Simulation summary

formula	system	functional	remark	instantaneous penetration depth of the projectile at 39.9 fs [Å]	instantaneous penetration depth of the projectile at 41.8 fs [Å]	instantaneous penetration depth of the projectile at 166.4 fs [Å]	instantaneous penetration depth of the projectile at 291.8 fs [Å]	instantaneous penetration depth of the projectile at 417.2 fs [Å]	instantaneous penetration depth of the projectile at 542.6 fs [Å]
H/Si(100)-(2×1) (two H per dimer, one on each atom)	one impact of a neutral 25 eV Ar atom, incident along the normal, aimed at a point 0.1 Å from the middle of the widest gap between the top atoms, on a line that passes 1.91 Å from Si 1.2 Å below the top and 0.15 Å from Si 2.5 Å below the top, slab at 0 K, depths below the host's highest atom, negative above it	r2SCAN molecular dynamics	the slab is thin for this impact; one trajectory, not a mean	1.09	1.19	2.22	3.09	3.77	3.41